Within transition-state theory on rev-vdW-DF2//r2SCAN+rVV10, the reaction [C6H5S]* + HfCl4 → Cl* + [C6H5S]HfCl3 at a full inhibitor layer of benzenethiol (bound by PhSH + OH* → C6H5S* + H2O; 4.2 per nm²) on amorphous HfO$_2$ with 6.7 OH/nm² (1.19 nm² cell, gas at 10 Pa) (remark: not checked against measurements; one patch of a glass that a learned potential made; other bonds change too; with estimated vibrations) is found to have an Arrhenius activation energy E$_a$ with the adsorbed state as initial state, T = 250 °C of 0.67 eV, a log10 of the first-order rate constant for reaction of the adsorbed species, in s⁻¹, at 250 °C of 6.7 and a log10 of the reactive sticking coefficient at 250 °C of -9.5.
an isolated pair of neutral B and Ir atoms (lowest electronic state found, positive if the Ir end is positive) was studied in scalar-relativistic r2SCAN, where its electric dipole moment μ(r = 1.1 Å) equals 1.74 D, its electric dipole moment μ(r = 1.2 Å) equals 2.07 D, its electric dipole moment μ(r = 1.3 Å) equals 2.28 D, its electric dipole moment μ(r = 1.4 Å) equals 2.43 D and its electric dipole moment μ(r = 1.5 Å) equals 1.51 D.
MnP-type RhSi was studied in optB88-vdW//rev-vdW-DF2, where its formation enthalpy at 298 K including harmonic vibrational contributions equals -0.716 eV per atom.
tricarbonyl(2,3-dimethylbutadiene)ruthenium adsorbed on α-cristobalite SiO2(101) with 2.4 OSiMe3 and 2.4 OH per nm² (coverage 0.61 per nm², intact) was studied in RPBE-D3//r2SCAN+rVV10 (remark: not checked against measurements; distant slab atoms move, so it may depend on the cell's size; one of several forms of this termination), where its ΔE$_{ads}$ (negative means binding) equals -0.62 eV.
A surface Ru atom (bonded to O and 9 Ru, and to O of the adsorbate; 1.1 Å below the adsorbate-free surface's top heavy atom; one of 4 alike) beside reacted O2 (split into 2 × O (on Ru)) on Ru(0001) with a quarter monolayer of atomic oxygen adsorbed at hcp hollows in a (2×2) arrangement (coverage 0.99 per nm²) was studied in PBEsol ΔSCF on r2SCAN+rVV10 geometries (remark: other products may be lower), where its Ru 3d5/2 core-electron binding energy (CEBE) from E$_F$ on a scale anchored to one measured line equals 280.32 eV and its E$_B$(Ru 3d5/2) − E$_B$(substrate Ru 3d5/2) equals 0.33 eV.
An In atom (with a share of the trapped electrons; neighbours O at 2.08, 2.13 and 2.14 Å; nearest metal In at 2.66 Å; 4.4 Å from the defect) at interstitial H (charge -1; as a hydroxyl; nearest metals Zn at 2.2 Å, Zn at 2.3 Å, In at 2.5 Å, Zn at 2.7 Å and Zn at 2.9 Å) in amorphous oxide with a metal composition of In:Ga:Zn = 1:1:4 was studied in HSE06 ΔSCF on r2SCAN geometries (remark: not checked against measurements; a learned potential made the glass; metals trap two of the electrons, and in HSE06 such forms are almost never as stable as charge +1; includes a lasting rearrangement of the glass; without the cell's charged background, about 0.2 eV higher per unit of positive charge), where its core-electron binding energy shift ΔCEBE of In 3d from the In mean in the defect-free film equals -0.29 eV.
gaseous MoClBr4 (name: tetrabromochloromolybdenum) was studied in ωB97M-V without VV10//ωB97X-D3(BJ) (remark: not checked against measurements), where its isotropic static electronic polarizability equals 22.8 Å³.
Within ωB97M-V//ωB97X-D3(BJ), W(OH)$_2$ → W(OH) + OH (gas phase) (remark: not checked against measurements; a ground state's spin is unsure) is found to have a bond dissociation energy at 0 K of 5.44 eV.
the gas-phase reaction W(OtBu)5 → W(OH)(OtBu)4 + Me2C=CH2 was studied in transition-state theory on r2SCAN-D4//ωB97M-V (remark: not checked against measurements; the functionals disagree widely; the program warned about an electronic state), where its log10 of the high-pressure-limit unimolecular rate constant k∞ in s⁻¹ at 200 °C equals 1.0, its log10 of the high-pressure-limit unimolecular rate constant k∞ in s⁻¹ at 300 °C equals 3.2 and its log10 of the high-pressure-limit unimolecular rate constant k∞ in s⁻¹ at 400 °C equals 4.8.
Within HSE06-D3(BJ)//r2SCAN+rVV10, the reaction N-AlCl2* + N2H4 → N-AlCl(NHNH2)* + HCl (co-reactant's ligand exchange; following N-H* + AlCl3 → N-AlCl2* + HCl; the grafted Al is bonded to one N and two NH2 of the surface) on AlN(10-10) fully covered by NH$_2$ on the top Al sites and H on the top N sites, one per site (0.93 nm² cell) (remark: not checked against measurements) is found to have a reactant adsorption energy (negative if bound) of -0.68 eV, an overall reaction energy, from separated reactants to separated products of 1.36 eV, a best-site reaction energy including product desorption, from separated reactants to separated products (best of the sites found) of 0.99 eV, a pre-desorption reaction energy, from separated reactants to adsorbed products of 0.06 eV and an E$_{des}$ (product) of 1.30 eV.
polar orthorhombic (Pca21) HfO2 with Sc on 9.38% of the cation sites and P on 9.38% of the cation sites (stress-free, one quasi-random Hf26Sc3P3O64 cell, single domain, axis 1 the long one and 3 along the polarization as counted from fluorite) was studied in HSE (remark: not checked against measurements), where its C$_{44}$ equals 80 GPa, its C$_{55}$ equals 52 GPa and its C$_{66}$ equals 79 GPa.
Within RPBE//rev-vdW-DF2, Cu(C$_2$H$_4$)(ads) → Cu(ads) + C$_2$H$_4$(ads) on Cu(111) (remark: this method puts whole depositions too far uphill) is found to have an energy of reaction with all species adsorbed separately of 0.86 eV.